| Compound | Theory | Remark | Rate constant k(25 °C) per path for descent of the step by hopping [s⁻¹] | Rate constant k(100 °C) per path for descent of the step by hopping [s⁻¹] | Rate constant k(250 °C) per path for descent of the step by hopping [s⁻¹] | Rate constant k(400 °C) per path for descent of the step by hopping [s⁻¹] |
|---|---|---|---|---|---|---|
| a single In adatom at a close-packed step of fcc Co(100) | transition-state theory on RPBE | the same calculation in r2SCAN+rVV10 missed its lab check on barriers | 5.9e+06 | 7.6e+07 | 1.4e+09 | 7.2e+09 |
| Zr/Ti(0001) (single adatom, B step, triangular microfacet) | transition-state theory on r2SCAN+rVV10 with PBEsol's prefactor | this method missed its lab check on barriers | 4.9e-12 | 2.6e-07 | 0.065 | 63 |
| a single Ti adatom at a B step (with a triangular microfacet) of Pd(111) | transition-state theory on PBEsol | the same calculation in r2SCAN+rVV10 missed its lab check on barriers; the adatom is metastable, as it's lower once it enters or rearranges the surface; the program warned about an electronic state | 8.6e-08 | 0.00075 | 23 | 7100 |